Crystal & Symmetry & Case & Functional & Remark & As 3d core-level binding energy shift from the defect-free crystal [eV] \\
\hline
zinc blende gallium arsenide & F-43m, no. 216 & As vacancy next to C replacing As, charge +2, atom: As with 4 Ga at 2.39 to 2.50 Å, 4.0 Å from the defect & PBEsol ΔSCF on r2SCAN geometries & such values missed their lab check; one k-point can split like atoms by about 0.3 eV & 0.54 \\